Q: What does harmonic transition-state theory on RPBE//rev-vdW-DF2 give for the formation of NH2NH* and H* from N2H4* on the Ru(0001) slab with Cp preadsorbed at a surface density of 1.3 nm⁻² (surface cell area 1.59 nm²) (remark: any barrier to entering the layer is left out)?
A: The common logarithm of the reaction probability per surface collision from the gas phase at 300 °C, layer blocking not included is -6.4.

Task: estimate the harmonic transition-state theory on rev-vdW-DF2 result for Si3H8* dissociation into SiH3SiH2SiH2* and H* on the Si-terminated (112) surface of tetragonal MoSi2 with 12.1 preadsorbed O atoms per nm² (surface cell area 1.24 nm²) (remark: this method missed its lab check on clean surfaces' barriers; the layer has a lower arrangement that the search missed; the surface itself rearranges; may include a further rebuilding of the surface; any barrier to entering the layer is left out; the saddle is mainly another motion than the bond's breaking).
Answer: common logarithm of the reaction probability per surface collision from the gas phase at 300 °C, layer blocking not included -5.7

Task: estimate the harmonic transition-state theory on optB88-vdW//rev-vdW-DF2 result for RhCl(CO)2* dissociation into RhCl(CO)* and CO* on Si-precovered Rh(111) (9.9 Si/nm²) (surface cell area 1.01 nm²) (remark: the same calculation in rev-vdW-DF2 missed its lab check on clean surfaces' barriers; may be too fast, as any rise to the separated fragments isn't counted).
Answer: log10 γ at 300 °C, γ = reaction probability per gas-surface collision 0.0

Task: estimate the harmonic transition-state theory on RPBE//rev-vdW-DF2 result for the reaction Ti(N(CH3)2)4* → Ti(CH3NCH2)(N(CH3)2)3* + H* on Si-terminated C54-TiSi2(111) precovered with 17.6 Ti per nm² (surface cell area 1.82 nm²) (remark: the barrier may be too high, as the path starts above the reactants' lowest state; the program warned about an electronic state; may be too fast, as any rise to the separated fragments isn't counted).
Answer: log10 γ at 300 °C, γ = reaction probability per gas-surface collision -11.3